| formula | system | functional | saddle-point distance R(H···C) of the bond formed in the reaction [Å] | saddle-point distance R(Zn···O) of the bond formed in the reaction [Å] | TS bond length of the scissile O-H bond [Å] | TS bond length of the scissile Zn-C bond [Å] | lower bound for the imaginary frequency ν‡ at the saddle point [cm⁻¹] |
|---|---|---|---|---|---|---|---|
| (101)-oriented alpha-cristobalite SiO2 with a silanol number of 4.9 OH/nm2 (all single silanols) | reaction B-O-H* + ZnEt2 → B-O-ZnEt* + C2H6 (next cycle's ligand exchange; following O-H* + BCl3 → O-BCl2* + HCl and then O-BCl2* + H2O → O-BCl(OH)* + HCl and then O-BCl(OH)* + H2O → O-B(OH)2* + HCl; the grafted B is bonded to one O of the surface), computational cell spanning 1.63 nm^2 | r²SCAN+rVV10 | 1.41 | 2.58 | 1.26 | 2.09 | 1109 |